Calculated properties

formula & symmetry & system & method & remark & result \\
\hline
thermal ALD of MoSi2 on Mo/Si-terminated tetragonal MoSi2(110) from Mo(N(CH3)2)4, then SiH4, then H2 & - & doses: 10 Pa for 2 s then 100 Pa for 10 s then 100 Pa for 10 s, with 5 s purges & a mean-field microkinetic model on RPBE//rev-vdW-DF2 (worse than guessing on published processes) & this model missed its lab check; growth from the precursor alone may be false; the model has no sink for the precursor's carbon, so any that stays limits growth; no growth of MoSi2; that may be false, as this functional puts deposition too far uphill & net per-cycle Mo growth at 400 °C 0.00 atoms/nm²; net per-cycle Si growth at 400 °C 0.00 atoms/nm² \\
amorphous indium gallium oxide with an atomic In:Ga ratio of 1:2 & - & O atom (bonded to 3 Ga; 3.79 Å from the defect) at an O vacancy holding one H (charge -1; as H on metal; the missing O was bonded to 1 In and 2 Ga; nearest metals Ga at 1.6 Å, In at 1.7 Å, Ga at 2.1 Å, Ga at 3.2 Å and Ga at 3.8 Å) & HSE06 on r2SCAN geometries & such values missed their lab check; a learned potential made the glass; metals trap two of the electrons, and in HSE06 such forms are almost never as stable as charge +1 & nuclear quadrupole coupling constant C_Q of ¹⁷O 6.80 MHz \\
zinc-blende ZnS & F-43m & Ag on Zn's site next to a vacancy of S, charge -1 & r2SCAN & - & average partial charge from Bader analysis of 3 zinc atoms 2.6 Å away from the defect center 0.77 e; average partial charge from Bader analysis of 3 sulfur atoms 2.8 Å away from the defect center -0.92 e; average partial charge from Bader analysis of 3 sulfur atoms 3.9 Å away from the defect center -0.94 e; average partial charge from Bader analysis of 5 zinc atoms 3.9 Å away from the defect center 0.93 e; average partial charge from Bader analysis of 3 zinc atoms 4.7 Å away from the defect center 0.94 e; average partial charge from Bader analysis of 3 sulfur atoms 4.7 Å away from the defect center -0.94 e \\
Si–O bond cleavage in the low-k organosilicate cluster model Si(CH$_{3}$)(OH)$_{2}$–OSi(OH)$_{3}$ by F⁻ with NH$_{4}$⁺ in aqueous solution & - & associative route in 1 M pre-associated etchant with 3 extra explicit solvent waters & PBE0-D3(BJ)/SMD//B3LYP-D4 & this method missed its lab check & effective activation Gibbs energy at 25 °C (maximum rise above the lowest preceding minimum, reactants included) 63.8 kJ mol⁻¹; log10 of the reaction rate per bond in 1/s from the Eyring equation at 25 °C with the preassociated etchant complex at 1 M 1.6 \\
Mg-doped antipolar orthorhombic Pbca Hf$_{0.25}$Zr$_{0.75}$O$_{2}$ with 6.25% Mg on the cation sites and 3.12% charge-compensating O vacancies on the O sites & - & σ = 0, single SQS configuration, Zr$_{23}$Hf$_{7}$Mg$_{2}$O$_{62}$ & r2SCAN+rVV10 & not checked against measurements & minimum pseudocubic lattice parameter 5.027 Å; intermediate pseudocubic lattice parameter 5.100 Å; longest cell edge in the pseudocubic setting 5.210 Å \\
amorphous gallium zinc oxide with an atomic Ga:Zn ratio of 5:1 & - & O atom (bonded to 3 Ga and 1 Zn; 2.63 Å from the defect) at interstitial H (charge +1; as a hydroxyl; nearest metals Ga at 2.3 Å, Zn at 2.3 Å, Ga at 2.6 Å, Ga at 2.7 Å and Ga at 2.8 Å) & r2SCAN & not checked against measurements; a learned potential made the glass; includes a lasting rearrangement of the glass; without the cell's charged background, about 0.2 eV higher per unit of positive charge; with the core hole its sign may differ & O 1s binding energy shift without final-state effects, relative to the O average in the defect-free film 0.24 eV; initial-state O 1s core-level shift (CLS) from the same atom's binding energy in the pristine structure -0.38 eV \\
Ir(111), with a quarter layer of O in fcc hollows (2×2) & - & band of the skeletal bend at CH bonded to two C and Ir (the 2nd highest in wavenumber of 4 such; one mode per cell) at the reacting site after the step RuCp2 → Ru(C5H5)* + C5H5*, 1.0 nm² cell & rev-vdW-DF2 & such values missed their lab check in r2SCAN+rVV10; the product may have lower forms & harmonic frequency 623 1/cm \\
zinc-blende SiGe & F-43m & Ir on Si's site, an ordered alloy, charge 0, spin 1/2, about C3v symmetry, nucleus: Ir with 4 Ge at 2.38 to 2.39 Å, part of the defect and with the most spin & r2SCAN on HSE06 geometries & transition-metal guests' couplings missed their lab check; the orbital term is left out, and may be large; the isotropic part lacks core polarization; in a test radical the isotropic part was over 25% off the all-electron value & anisotropic ¹⁹³Ir hyperfine constant b (A∥ = a + 2b) 22.4 MHz \\
amorphous In-Ga oxide (In:Ga = 3:1) & - & In atom (bonded to 5 O; to 6 O without the defect; 3.59 Å from the defect) at an O vacancy with one H 2.3 Å away (charge -1; as H on metal; the missing O was bonded to 4 In; the metals nearest to the vacant site are Ga at 1.6 Å, In at 2.2 Å, In at 2.3 Å, In at 2.6 Å and In at 3.7 Å) & r2SCAN & not checked against measurements; a learned potential made the glass; it may ionize in a larger cell; metals trap two of the electrons, and in HSE06 such forms are almost never as stable as charge +1; without the cell's charged background, about 0.2 eV higher per unit of positive charge; with the core hole its sign may differ & In 1s binding energy shift without final-state effects, relative to the In average in the defect-free film 0.12 eV; initial-state In 1s core-level shift (CLS) from the same atom's binding energy in the pristine structure 0.17 eV \\
hydrolytic cleavage of the gallium–antimony bond of the GaSb model compound GaCl$_{2}$(H$_{2}$O)-SbH$_{2}$ by H$_{3}$O⁺ in aqueous acid & - & explicit solvation by 3 extra waters, 1 molar etchant, hydrolytic mechanism & ωB97M-V/SMD//B3LYP-D4 & this method missed its lab check; includes the metal's uptake of water; the metal may hold too few waters & electronic energy of the intermediate relative to the separated reactants (with the bond whole and no new group other than water on the metal) -16.2 kJ/mol \\
adsorbate-free W (110) facet & - & O atom (bonded to C, and to 2 W of the surface) of intact adsorbed butanal, θ = 0.88 nm⁻² & r2SCAN on r2SCAN+rVV10 geometries & - & O Bader charge (ground state) -1.13 e; O Bader charge (core-hole state, incl. hole charge) -0.74 e; increase in the adsorbate's Bader electron population with the core hole (an overestimate of the charge transfer) 0.63 \\
2H-AlN & - & Al-site As (AsAl), total magnetization (μB): 1 for q = -1, 0 for q = -2 & HISS & one charge is never the lowest (negative U); such barriers missed their lab check, and real ones can be far lower & classical electron capture barrier at charge -1 from the configuration coordinate diagram 0.07 eV; E$_{b}$ (Marcus), electron capture, q = -1 0.10 eV \\
single He atom inserted into amorphous TaN & - & mean value for the set of cells & r2SCAN & not checked against measurements; one hop may have a higher saddle; an unconverged hop may be higher; the chain of hops may not join up in DFT; a learned potential made the glass & zero-point correction to the activation energy of permeation (from He gas) 0.10 eV; zero-point shift in the diffusion activation energy 0.03 eV \\
interstitial-type In defect near the boundary of non-crystalline HfO$_{2}$ on non-crystalline InGaZn$_{4}$O$_{7}$ & - & 2.7 Å into the amorphous HfO2 from interface 1, bonded to 5 O at charge +3, bonded to 2 Hf + 3 O at charge +1 & HSE06 & one site in one model; one charge is only metastable; not converged with the cell's size; this method missed its lab check & (+3/+1) charge transition level above the a-HfO$_{2}$ VBM 3.42 eV; trap depth below the conduction band of amorphous HfO$_{2}$, +3/+1 transition 2.14 eV; (+2/+1) charge transition level above the a-InGaZn$_{4}$O$_{7}$ VBM 2.61 eV; trap depth below the conduction band of amorphous InGaZn$_{4}$O$_{7}$, +2/+1 transition -0.13 eV; (+2/+1) charge transition level above the a-HfO$_{2}$ VBM 2.39 eV; trap depth below the conduction band of amorphous HfO$_{2}$, +2/+1 transition 3.16 eV \\
amorphous In-Ga-Zn oxide (In:Ga:Zn = 1:3:6) & - & Zn atom (bonded to 5 O; 3.32 Å from the defect) at an O vacancy holding one H (charge -1; as H on metal; the missing O was bonded to 1 In, 1 Ga and 2 Zn; nearest metals Zn at 1.9 Å, Zn at 2.0 Å, Ga at 2.0 Å, In at 2.2 Å and Zn at 2.8 Å) & LAK on r2SCAN geometries & such values missed their lab check; a learned potential made the glass; it may ionize in a larger cell; metals trap two of the electrons, and in HSE06 such forms are almost never as stable as charge +1 & electric quadrupole interaction constant C_Q(⁶⁷Zn) 13.1 MHz \\
hydroxylated wurtzite ZnO(0001), with 5.6 bridging OH per nm² & - & reaction O-GaCl2* + H2O → O-GaCl(OH)* + HCl (co-reactant's ligand exchange; following O-H* + GaCl3 → O-GaCl2* + HCl; the grafted Ga is bonded to one O and one OH of the surface), 1.08 nm² cell & r2SCAN+rVV10 & this method missed its lab check on barriers; the barrier may be largely the molecule's release from another site; the polar slab has an unscreened field; the products lie above the transition state; the reference surface relaxed to a lower form; the saddle covers only part of the step & activation barrier relative to the adsorbed state 1.40 eV; E$_{TS}$ − E(separated reactants) 0.20 eV \\